DFT (r2SCAN) run on Ca3Au4In4 in Immm finished: electric field gradient Vzz at In = -5.75 ×10²¹ V/m², indium electric field gradient (EFG) asymmetry parameter = 0.91, absolute value of eQV_zz/h at the indium nucleus = 107 MHz, highest NQR transition frequency for In = 16.6 MHz
r2SCAN+U run on Ac3LiMn2O9 in P-3m1, No. 164 finished: electric field gradient Vzz at Li = 0.028 ×10²¹ V/m², lithium electric field gradient (EFG) asymmetry parameter = 0.00, absolute value of eQV_zz/h at the lithium nucleus = 0.027 MHz, highest NQR transition frequency for Li = 0.013 MHz, electric field gradient Vzz at Mn = -0.35 ×10²¹ V/m², manganese electric field gradient (EFG) asymmetry parameter = 0.00
DFT (r2SCAN) run on antiperovskite InNNd3 finished: electric field gradient Vzz at In = 0.00 ×10²¹ V/m², electric field gradient Vzz at N = 0.00 ×10²¹ V/m²
r2SCAN+U run on BiNiO(AsO4) in P-1 finished: electric field gradient Vzz at Bi = -74.8 ×10²¹ V/m², bismuth electric field gradient (EFG) asymmetry parameter = 0.37, absolute value of eQV_zz/h at the bismuth nucleus = 763 MHz, highest NQR transition frequency for Bi = 126 MHz, electric field gradient Vzz at Ni = 2.55 ×10²¹ V/m², nickel electric field gradient (EFG) asymmetry parameter = 0.24
r2SCAN+rVV10 run on Ba2AlBiAs in P21/m finished: electric field gradient Vzz at Al = -2.29 ×10²¹ V/m², aluminum electric field gradient (EFG) asymmetry parameter = 0.05, absolute value of eQV_zz/h at the aluminum nucleus = 8.13 MHz, highest NQR transition frequency for Al = 2.44 MHz, electric field gradient Vzz at Bi = 34.9 ×10²¹ V/m², bismuth electric field gradient (EFG) asymmetry parameter = 0.51
r2SCAN+U run on CuF6MgPd in P4_2nm, No. 102 finished: electric field gradient Vzz at Cu = 31.0 ×10²¹ V/m², copper electric field gradient (EFG) asymmetry parameter = 0.19, absolute value of eQV_zz/h at the copper nucleus = 165 MHz, highest NQR transition frequency for Cu = 82.9 MHz, electric field gradient Vzz at Mg = -0.98 ×10²¹ V/m², magnesium electric field gradient (EFG) asymmetry parameter = 0.87
DFT (r2SCAN) run on Mo3RhTa4 in Pmmm, No. 47 finished: electric field gradient Vzz at Rh = 8.75 ×10²¹ V/m², rhodium electric field gradient (EFG) asymmetry parameter = 0.24
DFT (r2SCAN) run on Bi2O6Zn in P-31m, No. 162 finished: electric field gradient Vzz at Bi = 17.2 ×10²¹ V/m², bismuth electric field gradient (EFG) asymmetry parameter = 0.00, absolute value of eQV_zz/h at the bismuth nucleus = 175 MHz, highest NQR transition frequency for Bi = 29.2 MHz, electric field gradient Vzz at Zn = 0.80 ×10²¹ V/m², zinc electric field gradient (EFG) asymmetry parameter = 0.00
DFT (r2SCAN) run on ordered Rb0.5K1.5TeO3 in P-3, No. 147 finished: electric field gradient Vzz at O = 10.6 ×10²¹ V/m², oxygen electric field gradient (EFG) asymmetry parameter = 0.08, absolute value of eQV_zz/h at the oxygen nucleus = 6.54 MHz, highest NQR transition frequency for O = 1.96 MHz
r2SCAN+rVV10 run on MnNbS8Ta2 in Pmm2, No. 25 finished: electric field gradient Vzz at Mn = -3.08 ×10²¹ V/m², manganese electric field gradient (EFG) asymmetry parameter = 0.04, absolute value of eQV_zz/h at the manganese nucleus = 24.6 MHz, highest NQR transition frequency for Mn = 7.36 MHz, electric field gradient Vzz at Nb = -7.71 ×10²¹ V/m², niobium electric field gradient (EFG) asymmetry parameter = 0.69
r2SCAN+rVV10 run on NaCaBr3 in R-3 finished: electric field gradient Vzz at Na = 0.134 ×10²¹ V/m², sodium electric field gradient (EFG) asymmetry parameter = 0.00, absolute value of eQV_zz/h at the sodium nucleus = 0.336 MHz, highest NQR transition frequency for Na = 0.168 MHz, electric field gradient Vzz at Ca = 0.182 ×10²¹ V/m², calcium electric field gradient (EFG) asymmetry parameter = 0.00
DFT (r2SCAN) run on Li2YScS4 in P2/m finished: electric field gradient Vzz at Y = 1.37 ×10²¹ V/m², yttrium electric field gradient (EFG) asymmetry parameter = 0.69, electric field gradient Vzz at Sc = 0.44 ×10²¹ V/m², scandium electric field gradient (EFG) asymmetry parameter = 0.69, absolute value of eQV_zz/h at the scandium nucleus = 2.36 MHz, highest NQR transition frequency for Sc = 0.480 MHz